DFT results

Ge<sub>3</sub>Mg<sub>2</sub>O<sub>8</sub> (C2/m, monoclinic)
functional: HSE06 hybrid DFT
high-frequency dielectric constant ε<sub>∞</sub>: 3.19
n: 1.79
optical birefringence: 0.139
sub-bandgap reflectance: 0.080
high-frequency polarizability α<sub>∞</sub>: 13.5 Å³ per formula unit

BCoW (Pnma, orthorhombic), conduction electrons
functional: HSE06 with spin–orbit coupling
thermopower S with 1e+18 carriers/cm³ at 600 K: -10 uV/K
thermopower S with 1e+19 carriers/cm³ at 600 K: -10 uV/K
thermopower S with 1e+20 carriers/cm³ at 600 K: -11 uV/K
thermopower S with 1e+21 carriers/cm³ at 600 K: -15 uV/K

Lu<sub>2</sub>MgSe<sub>4</sub> (Fd-3m, cubic)
functional: r2SCAN+rVV10
highest phonon frequency ω<sub>max</sub>: 295 1/cm
maximum ω<sub>LO</sub>(Γ): 295 1/cm
mean vibrational frequency: 145 1/cm
Debye characteristic temperature from the first moment of the phonon spectrum: 278 K
largest gap in the phonon spectrum: 38 1/cm
E<sub>ZPE</sub>: 26.9 meV per atom

AcBr<sub>3</sub> (P6<sub>3</sub>/m, hexagonal)
functional: r2SCAN+rVV10
Ac RMS displacement per axis at 0 K: 0.034 Å
Br RMS displacement per axis at 0 K: 0.047 Å

AsCrO<sub>6</sub>Ti (P-31c, trigonal), absolute temperature 300 K
functional: r2SCAN+U
intragranular κ<sub>lat</sub> along the a axis (grain size 100 nm): 8.6 W m⁻¹ K⁻¹
b-axis lattice thermal conductivity of a single 100 nm grain: 8.6 W m⁻¹ K⁻¹
lattice thermal conductivity along the c axis within a single 100 nm grain: 7.7 W m⁻¹ K⁻¹

Ca2In2O5 (Ima2), holes
functional: HSE06 with spin–orbit coupling
thermopower S with 1e+18 carriers/cm³ at 300 K: 554 uV/K
thermopower S with 1e+19 carriers/cm³ at 300 K: 356 uV/K
thermopower S with 1e+20 carriers/cm³ at 300 K: 159 uV/K
thermopower S with 1e+21 carriers/cm³ at 300 K: 23 uV/K

Zr3O3N2 (Cm), electrons
functional: HSE06 with spin–orbit coupling
thermopower S with 1e+18 carriers/cm³ at 900 K: -720 uV/K
thermopower S with 1e+19 carriers/cm³ at 900 K: -522 uV/K
thermopower S with 1e+20 carriers/cm³ at 900 K: -326 uV/K
thermopower S with 1e+21 carriers/cm³ at 900 K: -149 uV/K

Mn<sub>9</sub>O<sub>16</sub>Zn<sub>3</sub> (P-4m2, tetragonal)
functional: r2SCAN+U
Zn c-axis RMS displacement at 298 K: 0.077 Å
u<sub>rms</sub> of Zn perpendicular to c at 298 K: 0.075 Å
Mn c-axis RMS displacement at 298 K: 0.077 Å
u<sub>rms</sub> of Mn perpendicular to c at 298 K: 0.064 Å
O c-axis RMS displacement at 298 K: 0.084 Å
u<sub>rms</sub> of O perpendicular to c at 298 K: 0.071 Å

Rb2MoAs2O9 (P-1)
functional: HSE06 hybrid DFT
high-frequency dielectric constant ε<sub>∞</sub>: 2.77
n: 1.66
optical birefringence: 0.122
sub-bandgap reflectance: 0.062
high-frequency polarizability α<sub>∞</sub>: 21.1 Å³ per formula unit

Sr2Mn2SnO8 (C2/m), at 300 K
functional: r2SCAN+U
50% thermal conductivity accumulation frequency at 100 nm grain size: 87 1/cm
90% thermal conductivity accumulation frequency at 100 nm grain size: 261 1/cm

Mn<sub>2</sub>PtTi<sub>3</sub> (P4/mmm, tetragonal)
functional: r2SCAN meta-GGA
resistivity temperature coefficient α at 300 K: 0.37 % per K
ρ(77 K): 1.8 μΩ-cm
8 nm wire resistivity at 300 K along the best of three axes: 25 μΩ-cm
current-weighted MFP at 300 K: 23 nm
Drude scattering time τ at 300 K: 37 fs
electronic part of the thermal conductivity at 300 K derived from the electrical resistivity via the W–F law: 62 W m⁻¹ K⁻¹

FeIr<sub>2</sub> (Cmcm, orthorhombic)
functional: r2SCAN meta-GGA
average on-site force constant of Fe: 140 N/m
average on-site force constant of Ir: 216 N/m